Computed values

* MgBeMn4Se6 in P3m1: r2SCAN net moment 1.67 μB per atom
* tetragonal In₅Co₄Fe in #123: PBEsol net moment 0.33 μB per atom
* trigonal Al₂Fe₇ in #164: r2SCAN net moment 1.91 μB per atom
* tetragonal Pt₉MnSc₂ in #139, I4/mmm order with 67% unlike pairs: r²SCAN+rVV10 (remark: not the ground state) net moment 0.41 μB per atom
* monoclinic Cu₂Pt₂IrCo in #12: PBEsol+SOC net moment 0.40 μB per atom
* orthorhombic PtU in #63, +3.6% biaxial strain in the (001) plane: LDA (remark: doubtful: a label or description may not fit the structure that was computed) net moment 0.16 μB per atom [measured: unstrained PtU (CrB type, Cmcm): saturation moment per atom 0.113 μB]
* monoclinic Cr₂SrO₅ in #11: LDA net moment 0.00 μB per atom
* Mg3CuO4 in Cmmm: AM05 net moment 0.12 μB per atom
* FeAlPb in I4mm: WC net moment 0.51 μB per atom
* monoclinic Al₄CuCo₂ in #12: HSE06 net moment 0.40 μB per atom
* rhombohedral AgCo₃Ir in #160: mBEEF net moment 1.25 μB per atom
* orthorhombic Pt₃Pd₃V₂ in #47: AM05 net moment 0.07 μB per atom
* NbMo2Se4Te2 in P-6m2, +0.8% uniaxial strain along [11-20]: rev-vdW-DF2 net moment 0.06 μB per atom
* tetragonal Pd₉Fe₇ in #139: PBEsol (remark: not the ground state) net moment 0.24 μB per atom
* Mn6CN2 in P-31m, at 10 GPa: LDA net moment 0.27 μB per atom
* Na2NiCrF7 in Imma: PBEsol net moment 0.45 μB per atom
* orthorhombic CoIr₂Y₂ in #71, at 15 GPa: BLYP net moment 0.17 μB per atom
* rhombohedral DyCsO₂ in #166, on the lattice of RbDyO2: PBEsol net moment 1.25 μB per atom
* tetragonal PdPt₂Fe₂Mn in #123: r2SCAN net moment 1.92 μB per atom
* orthorhombic copper molybdate in #63, +2.4% uniaxial strain along [100]: HSE03 net moment 0.17 μB per atom
* orthorhombic WIr₃O₈ in #71: TM net moment 0.04 μB per atom
* orthorhombic manganese tetraboride in #71: HSE06 net moment 0.15 μB per atom
* tetragonal Cu₉CrSc₂ in #123: AM05 net moment 0.36 μB per atom
* trigonal Fe₃Pd₂Co₃ in #156, on the lattice of Co3Pd2Ge3: HSE06 net moment 2.05 μB per atom